Calculated properties

| Crystal | Space group | Case | Method | Remark | Result |
|---|---|---|---|---|---|
| yttrium- and gadolinium-doped Pca2_1 Hf0.5Zr0.5O2 with the two dopants on 3.12% and 3.12% of the cation sites respectively and 1.56% of the O sites vacant for charge compensation | - | zero stress, single Hf15Zr15YGdO63 SQS, single domain, axis 1 ∥ long axis, axis 3 ∥ P (fluorite reference) | DFT-HSE06 | not checked against measurements | piezoelectric modulus d33 -1.6 pm/V; piezoelectric modulus d31 -3.4 pm/V; piezoelectric modulus d32 -2.2 pm/V; piezoelectric modulus d15 -3.6 pm/V; piezoelectric modulus d24 6.3 pm/V; d33,f with in-plane substrate clamping, along c -3.23 pm/V |
| Ni2HfSb | P63/mmc | r2SCAN-relaxed structure | DFT-r2SCAN | - | specific Sharvin conductance, (0001) plane 0.326 ×10¹⁵ S/m²; specific Sharvin conductance, (10-10) plane 0.567 ×10¹⁵ S/m²; specific Sharvin conductance, (11-20) plane 0.569 ×10¹⁵ S/m²; specific Sharvin conductance, (10-11) plane 0.535 ×10¹⁵ S/m² |
| near-interface C_O plus F in an a-Al2O3/a-InGaZnO4 stack | - | 6.3 Å from interface 2 on the amorphous InGaZnO4 side | DFT-HSE06 | one site in one model; shallow levels aren't counted; includes a wider rearrangement of the stack | preferred charge state for a Fermi level at the valence band top of amorphous InGaZnO4 4 e; stable charge q with the Fermi energy at the amorphous InGaZnO4 conduction-band edge 3 e |
| zinc-blende GeSi | #216 | Gd incorporated on the Ge sublattice | DFT-HSE06 | - | nearest-neighbour distance dNN of Gd (neighbour: Si), charge +1 2.72 Å; Δr(Gd) from the lattice site, q = +1 1.16 Å; nearest-neighbour distance dNN of Gd (neighbour: Si), charge 0 2.72 Å; Δr(Gd) from the lattice site, q = 0 1.11 Å; nearest-neighbour distance dNN of Gd (neighbour: Si), charge -1 2.74 Å; Δr(Gd) from the lattice site, q = -1 1.09 Å |